Computed values

4H-silicon carbide (P63mc starting geometry) was studied in PET-MAD-S 1.6 (machine-learned potential), where its energy relative to the P3m1 structure equals 1.84 meV/atom.